Computed values

Within optB88-vdW//rev-vdW-DF2, (CH₃)₃CNH₂ adsorbed on the Si-terminated (112) surface of tetragonal WSi₂ (remark: the same calculation in rev-vdW-DF2 missed its lab check) is found to have an E_ads (negative if bound) of -1.44 eV and an E_form (ref. CH₄(g), NH₃(g), H₂(g)) of 1.16 eV.
Within RPBE//rev-vdW-DF2, CCHCHCC(a) → CHCHC(a) + C2(a) at the Al-terminated RuAl(100) surface is found to have an activation barrier relative to the adsorbed reactant of 1.04 eV.
The recoil ejection of NH from the surface of β-Si₃N₄(0001) with OH and NH coverages of 6.0 and 6.0 nm⁻² (COM kick to NH along the outward normal, E_recoil = 11.47 eV, 2 N-Si bonds to slab, group's N at depth 1.35 Å from topmost atom, A_cell = 1.50 nm², T = 0 K, one run) was studied in r2SCAN molecular dynamics, where its normal translational energy of NH at t = 59.51 fs equals 0.85 eV, its normal translational energy of NH at t = 74.95 fs equals 0.73 eV and its normal translational energy of NH at t = 91.82 fs equals 0.68 eV.
Within DFT (r2SCAN), the point defect Ge_{C} in 3C-SiC (q = +2, 2 unpaired spins) (remark: rough, as its electronic state depends on the k-points) is found to have a Ge off-centering distance d_off of 0.04 Å.
Within PBEsol ΔSCF on r2SCAN+rVV10 geometries, an O atom (in Cl2MoO2; bonded to Mo) of reacted MoO2Cl2 (inserted into a surface Si-Si bond) on (2×1)-reconstructed Si(100) surface with one Si–OH and one Si–H per dimer, all Si–OH on the same side of the row (at a coverage of 0.85/nm²) (remark: not checked against measurements; other products may be lower; less sure, as electrons probably drifted into a level that the hole pulls down) is found to have an O 1s CLS vs. Mo-bonded O in gas-phase MoO₂Cl₂ of -3.04 eV.
Within DFT (r2SCAN), Nb on Si's site in alpha-quartz SiO2 (P3221) (in its lowest form at each charge) (remark: not checked against measurements) is found to have an Ω_rel at q = 0 of 15.9 Å^3.
A freestanding 0.56 nm thick membrane with (100) surface orientation, made of PtSi (Pnma, #62) ([001] transport at 300 K, 8 atomic layers, two Si-terminated surfaces with an as-cut outer Si–Pt interlayer distance of 0.96 Å) was studied in PBEsol on rescaled r2SCAN geometries (remark: not checked against measurements), where its Sharvin conductance per unit width equals 5.26 G₀/nm, its Sharvin conductance per unit area equals 0.729 ×10¹⁵ S/m², its (G_bal/A)/(G_bal/A)_bulk equals 1.83 and its relative conductivity σ/σ_bulk (constant-τ approximation, same τ for both) equals 1.34.
An ordered monolayer of the sulfonic acid C8H18O3S (R-SO3H → RSO3* + ½ H2, R = octyl) on bare Mo(110) surface was studied in r2SCAN+rVV10 on rev-vdW-DF2 geometries (remark: not checked against measurements; a small difference, which magnifies errors), where its differential reaction energy per molecule from 3.58 to 4.09 molecules/nm² (negative = favorable) equals -3.7 eV and its differential reaction energy per molecule from 4.09 to 4.77 molecules/nm² (negative = favorable) equals -3.9 eV.
Octylphosphonic acid adsorbed on a-Al₂O₃ slab with 7.2 surface OH per nm² (supercell area of 2.22 nm²) was studied in r2SCAN+rVV10 (remark: includes a surface proton's move; one patch of a glass that a learned potential made; the slab has a lower form), where its difference in cell dipole moment, after minus before adsorption (positive if its positive end points outward) equals 0.34 e Å, its ΔE_ZPE of adsorption equals 0.09 eV and its molar entropy of adsorption (harmonic) at 250 °C and 1 bar equals -282 J/(mol K).
Within transition-state theory on RPBE//r2SCAN+rVV10, the reaction H* + H* → H2(g) (recombinative desorption) at two top atoms that surface each other across a trough (Ga-H and As-H) on otherwise uncovered (110) surface of GaAs (surface supercell of 1.35 nm²) (remark: r2SCAN+rVV10 missed its lab check on barriers) is found to have a log10 of the rate coefficient for crossing the barrier, in s⁻¹, at 400 °C of 9.3, a log10 of the rate coefficient for crossing the barrier, in s⁻¹, at 550 °C of 10.0 and a log10 of the rate coefficient for crossing the barrier, in s⁻¹, at 700 °C of 10.4.
Within DFT (r2SCAN), Mo on Ti's site in cubic SrTiO3 (Pm-3m) is found to have a Bader charge on Mo for defect charge state q = +2 of 2.88 e, a Bader charge on Mo for defect charge state q = 0 of 2.40 e and a Bader charge on Mo for defect charge state q = -1 of 2.18 e.
substitutional F on one Al site 1.1 Å below the Al-terminated Al₃Ti(110) surface (structural relaxation displaces fluorine from the site) was studied in RPBE on rescaled rev-vdW-DF2 geometries (remark: the same calculation in rev-vdW-DF2 missed its lab check on pure metals), where its substitution energy ΔE_sub (F source: HF gas minus 0.5 H₂, Al sink: solid Al) equals 0.88 eV and its impurity segregation energy, E(this site) − E(same site type 4.0 Å deep) equals -1.06 eV.
an extra Pt atom in amorphous TiN (relaxed from the largest voids, mean over sites) was studied in PBEsol on r2SCAN geometries (remark: not checked against measurements; a learned potential made the glass; the glass settled further at some sites), where its heat of solution relative to bulk Pt equals 0.47 eV.
Cu₃SbS₄ (Pmn2₁, #31) (r2SCAN-optimized geometry, lattice parameters a > b > c) was studied in DFT (r2SCAN) (remark: its Fermi surface is small, so slight doping could change this greatly; it has a gap, or nearly one, in some functional, so may be no metal), where its G/A (ballistic) across (001) equals 0.00432 ×10¹⁵ S/m², its G/A (ballistic) across (100) equals 0.00624 ×10¹⁵ S/m², its G/A (ballistic) across (010) equals 0.00478 ×10¹⁵ S/m², its G/A (ballistic) across (110) equals 0.00546 ×10¹⁵ S/m², its G/A (ballistic) across (101) equals 0.00507 ×10¹⁵ S/m² and its G/A (ballistic) across (011) equals 0.00450 ×10¹⁵ S/m².
AlN (wurtzite), La content 8.33% of cation sites ((0001) film with εxx = εyy = +3% in the film plane, one Al₄₄La₄N₄₈ SQS supercell, all dipoles reversed together via the layered hexagonal structure) was studied in r2SCAN+rVV10, where its average anion displacement during polarization switching, measured against the cations equals 1.073 Å and its average dynamical charge per anion along the switching path equals -3.04 e.
loss of neutral NH₂ from MoF₄(NH₂)⁻ to form MoF₄⁻ in the gas phase was studied in ωB97M-V//ωB97X-D3(BJ) (remark: not checked against measurements), where its ΔE_diss(0 K) equals 3.07 eV.